Computed values

triclinic Sc$_{2}$BiSb$_{5}$S$_{12}$ (P1, triclinic) / LDA (remark: doubtful) / m$_{e}$* 0.57 m_e
monoclinic ordered SrZn$_{1.5}$Cd$_{0.5}$O$_{3}$ (C2, monoclinic) / TASK / m$_{e}$* 0.33 m_e
LaTaN2O (Fmm2) / LDA / m$_{e}$* 0.34 m_e
rhombohedral Rb$_{2}$K$_{2}$BeAs$_{2}$ (R-3m, rhombohedral) / SCAN / m$_{e}$* 0.28 m_e
rhombohedral CsLi$_{2}$Sb (R-3m, rhombohedral) / PBEsol+D3(BJ) / m$_{e}$* 0.22 m_e
orthorhombic ordered Cd$_{0.5}$Mg$_{0.5}$S$_{0.75}$Se$_{0.25}$ (Amm2, orthorhombic) / HSE06 / m$_{e}$* 0.21 m_e
SrNiSO6 (P312) / r²SCAN+rVV10 / m$_{e}$* 2.99 m_e
orthorhombic MgZn$_{5}$GeO$_{8}$ (Immm, orthorhombic) / r²SCAN / m$_{e}$* 0.27 m_e